r²SCAN with semicore states predicts that an O atom (bonded to 1 In and 3 Zn at 1.93 to 2.22 Å) in amorphous In-Zn mixed oxide with a molar In-to-Zn ratio of 1:2 (defect-free quenched configuration #3) (remark: such values missed their lab check; a learned potential made the glass) has a NQCC C_Q for ¹⁷O of -1.70 MHz.

HSE06 predicts that monoclinic (P21/c) HfO2 with Sr on 6.25% of the cation sites and Nb on 12.5% of the cation sites (stress-free, one quasi-random Hf26Nb4Sr2O64 cell) (remark: not checked against measurements) has a pseudocubic short-axis length of 5.148 Å, a length of the middle pseudocubic axis of 5.190 Å and a longest cell edge in the pseudocubic setting of 5.311 Å.

r2SCAN predicts that an O atom (bonded to 1 In, 1 Ga and 1 Zn; 3.98 Å from the defect) at an O vacancy with one H 2.9 Å away (charge -1; as H on metal; the missing O was bonded to 1 Ga and 2 Zn; the metals nearest to the vacant site are Ga at 1.5 Å, Zn at 1.7 Å, Zn at 1.8 Å, Zn at 2.7 Å and Ga at 3.3 Å) in amorphous InGaZnO_x (In/Ga/Zn molar ratio 1/3/6) (remark: such values missed their lab check; a learned potential made the glass; metals trap two of the electrons, and in HSE06 such forms are almost never as stable as charge +1) has a NQCC C_Q for ¹⁷O of 5.39 MHz and a η (EFG) of 0.37.

PBEsol on HSE06 geometries predicts that a germanium–yttrium defect pair (Ge$_{\mathrm{Zr}}$–Y$_{\mathrm{Zr}}$) in m-zirconium dioxide (charge 0, spin 1/2, about C1 symmetry, nucleus: O with 3 Zr at 2.06 to 2.15 Å, 2.76 Å from the atom with the most spin) (remark: a lower, rearranged state exists) has a ¹⁷O isotropic hyperfine coupling constant of -2.21 MHz, a ¹⁷O anisotropic HFCC A$_{aniso}$ (A∥ = A$_{iso}$ + 2A_aniso) of -4.18 MHz, a ¹⁷O C$_{Q}$ of -0.39 MHz and a ∫(ρ↑ − ρ↓) dV over the atom's Voronoi cell of 0.025 electrons.

ωB97M-V//ωB97X-D3(BJ) gives the exchange reaction WOCl$_{4}$(g) + GeH$_{4}$(g) → WH(O)Cl$_{3}$(g) + GeH$_{3}$Cl(g) a κ$_{Eck}$ at 100 °C for the highest-lying TS of 1, a κ$_{Eck}$ at 200 °C for the highest-lying TS of 1, a κ$_{Eck}$ at 300 °C for the highest-lying TS of 1 and a κ$_{Eck}$ at 400 °C for the highest-lying TS of 1.

HSE06 gives the Ga_Si substitutional defect near the Si$_{3}$N$_{4}$/GaN interface, polar-face model (5.0 Å into the amorphous Si3N4 from interface 2, the N face, (000-1), of GaN against Si3N4, at a site bonded to 4 N) (remark: one site in one model; this method missed its lab check; includes rebonding) a vertical trap level above E$_{V}$ of GaN, charge state 0 → -1 of 3.41 eV, a Franck-Condon relaxation energy in charge state -1 after the vertical transition from 0 of 1.25 eV and a ΔQ = (Σ m$_{i}$ ΔR_i²)^½ between charge states 0 and -1 of 8.9 amu^½ Å.

r²SCAN+rVV10 predicts that the etch step (*Si)2(*SiH)Si(OCH3) + HCl(g) → (*Si)2SiCl(OCH3) + *SiH2 (HCl breaking the Si-Si dimer bond) on Si(100)(2×1) with two H atoms per dimer (one on each Si) (1.18 nm² surface cell) has a ZPE(TS) − ZPE(adsorbed reactant) of -0.09 eV, a ZPE(TS) − ZPE(separated reactants) of -0.04 eV, a zero-point contribution to the adsorption energy of the reactant of 0.05 eV and a zero-point vibrational energy (ZPVE) contribution to the reaction energy from isolated reactants to product of 0.07 eV.

ωB97M-V//ωB97X-D3(BJ) predicts that gaseous Ge(Me-amd)2 (name: bis(N,N'-dimethylacetamidinato)germanium) (remark: the ion is at best metastable) has an RMS radius of the excess-electron orbital in the rearranged anion of 2.1 Å.